Computed values

a-InGaZnO4 cooled at a rate of 270 × 10¹² K/s, O atom (bonded to 1 In and 2 Ga; 3.04 Å from the defect) at interstitial H (charge -1; as a hydroxyl; nearest metals Zn at 2.5 Å, Ga at 2.8 Å, In at 2.9 Å, Zn at 3.0 Å and Ga at 3.1 Å) by HSE06 on r2SCAN geometries (remark: such values missed their lab check; a learned potential made the glass; metals trap two of the electrons, and in HSE06 such forms are almost never as stable as charge +1; includes a lasting rearrangement of the glass) -> quadrupole coupling C_Q of ¹⁷O 5.48 MHz
amorphous multicomponent oxide with In, Ga and Zn cations in a mole ratio of 3:1:2, O atom (bonded to 2 Ga and 1 Zn at 1.81 to 1.91 Å), pristine, quenched model 4 by r2SCAN meta-GGA (remark: such values missed their lab check; a learned potential made the glass) -> quadrupole coupling C_Q of ¹⁷O 2.40 MHz, field-gradient asymmetry η 0.58
amorphous multicomponent oxide with In, Ga and Zn cations in a mole ratio of 1:1:2, O atom (of a hydroxyl; neighbours Zn at 1.99 Å (which has 4 O), Zn at 2.19 Å (5 O), In at 2.28 Å (6 O); H at 0.969 Å; 0.97 Å from the defect) at interstitial H (charge -1; as a hydroxyl; nearest metals Zn at 2.4 Å, Zn at 2.5 Å, In at 2.7 Å, Zn at 2.8 Å and Zn at 3.3 Å) by LAK on r2SCAN geometries (remark: such values missed their lab check; a learned potential made the glass; metals trap two of the electrons, and in HSE06 such forms are almost never as stable as charge +1; includes a lasting rearrangement of the glass) -> quadrupole coupling C_Q of ¹⁷O -6.74 MHz, field-gradient asymmetry η 0.62
amorphous In-Ga-Zn oxide (In:Ga:Zn = 1:3:2), O atom (bonded to 2 In and 1 Zn; 2.74 Å from the defect) at an O vacancy holding two H (charge 0; as two H on metals; the missing O was bonded to 2 Ga and 1 Zn; nearest metals Ga at 1.7 Å, Zn at 2.0 Å, Ga at 2.0 Å, Ga at 3.1 Å and In at 3.4 Å) by r2SCAN meta-GGA (remark: such values missed their lab check; a learned potential made the glass) -> quadrupole coupling C_Q of ¹⁷O -1.90 MHz, field-gradient asymmetry η 0.86
amorphous In-Ga-Zn oxide (In:Ga:Zn = 2:1:1), O atom (bonded to 2 In and 1 Zn; 2.55 Å from the defect) at an O vacancy (charge 0; the missing O was bonded to 3 In and 1 Zn; nearest metals Zn at 1.7 Å, In at 2.1 Å, In at 2.1 Å, In at 2.6 Å and In at 3.5 Å) by LAK on r2SCAN geometries (remark: such values missed their lab check; a learned potential made the glass) -> quadrupole coupling C_Q of ¹⁷O 4.54 MHz
amorphous In2O3 (a-In2O3), O atom (bonded to 4 In at 2.07 to 2.33 Å), pristine, quenched model 1 by r2SCAN with semicore states (remark: such values missed their lab check; a learned potential made the glass) -> quadrupole coupling C_Q of ¹⁷O -2.03 MHz
amorphous In-Zn oxide (In:Zn = 1:1), O atom (bonded to 2 In and 2 Zn at 1.95 to 2.23 Å), defect-free, quenched sample 3 by r2SCAN with semicore states (remark: such values missed their lab check; a learned potential made the glass) -> quadrupole coupling C_Q of ¹⁷O -2.32 MHz
amorphous multicomponent oxide with In, Ga and Zn cations in a mole ratio of 5:1:6, O atom (bonded to 1 In and 3 Zn; 3.02 Å from the defect) at an O vacancy holding one H (charge -1; as H on metal; the missing O was bonded to 4 In; nearest metals In at 1.7 Å, In at 2.2 Å, In at 2.3 Å, In at 2.6 Å and In at 3.7 Å) by r2SCAN meta-GGA (remark: such values missed their lab check; a learned potential made the glass; it may ionize in a larger cell; metals trap two of the electrons, and in HSE06 such forms are almost never as stable as charge +1; the sign means little, as η is near 1) -> quadrupole coupling C_Q of ¹⁷O -1.38 MHz, field-gradient asymmetry η 0.97
amorphous Ga-Zn oxide (Ga:Zn = 5:1), O atom (bonded to 4 Ga; 3.13 Å from the defect) at interstitial H (charge +1; as a hydroxyl; nearest metals Ga at 2.5 Å, Zn at 2.6 Å, Ga at 2.8 Å, Ga at 3.4 Å and Zn at 3.5 Å) by HSE06 on r2SCAN geometries (remark: such values missed their lab check; a learned potential made the glass; includes a lasting rearrangement of the glass) -> quadrupole coupling C_Q of ¹⁷O -1.32 MHz
a-In-Zn-O (cation ratio In:Zn = 2:1), O atom (bonded to 2 In and 2 Zn; 3.51 Å from the defect) at interstitial H (charge +1; as a hydroxyl; nearest metals Zn at 2.4 Å, In at 2.7 Å, In at 2.7 Å, Zn at 2.8 Å and In at 2.9 Å) by LAK on r2SCAN geometries (remark: such values missed their lab check; a learned potential made the glass; includes a lasting rearrangement of the glass; the sign means little, as η is near 1) -> quadrupole coupling C_Q of ¹⁷O 3.10 MHz
amorphous In-Ga-Zn oxide (In:Ga:Zn = 4:1:1), O atom (bonded to 3 In and 1 Ga; 3.11 Å from the defect) at interstitial H (charge -1; as a hydroxyl; nearest metals In at 2.5 Å, Zn at 2.6 Å, In at 2.7 Å, In at 2.7 Å and In at 3.0 Å) by HSE06 on r2SCAN geometries (remark: such values missed their lab check; a learned potential made the glass; it may ionize in a larger cell; metals trap two of the electrons, and in HSE06 such forms are almost never as stable as charge +1) -> quadrupole coupling C_Q of ¹⁷O 1.56 MHz